Computed values

When Sr2Pa2O7 [#74] is calculated with r2SCAN, the ΔEf is -3.68 eV per atom.

We ran r2SCAN on Ni5CuZn2N [#123] and found that its ΔEf is -0.17 eV per atom.

When MgNiIn4Al4F30 [P-1] (no spin) is calculated with r²SCAN+rVV10, the ΔEf is -3.20 eV per atom.

When NiRhTaTe2 [#62] is calculated with r2SCAN, the ΔEf is -0.43 eV per atom.

We ran r2SCAN on ThNbC2 [#62] and found that its ΔEf is -0.55 eV per atom.

We ran r2SCAN on yttrium fluorosulfide [#198] and found that its ΔEf is -3.33 eV per atom.

When Sc2Ga5Te2 [#139] is calculated with r2SCAN, the ΔEf is -0.59 eV per atom.

We ran r²SCAN+U on GdZn7Ni12O31F [#8] and found that its ΔEf is -1.18 eV per atom.

We ran r²SCAN+rVV10 on Ba3SnO [#194] and found that its ΔEf is -1.65 eV per atom.

When YZr11N16 [Pm] is calculated with r2SCAN, the ΔEf is -1.74 eV per atom.

We ran r2SCAN on SrPd2Ge2 [#139] and found that its ΔEf is -0.73 eV per atom.

We ran r2SCAN on Pd2PtAl6 [#156] and found that its ΔEf is -0.70 eV per atom.